MoF3 (space group R-3c, no. 167) | r²SCAN+U+rVV10 | elastic shear modulus: 21 GPa | Young's modulus: 53 GPa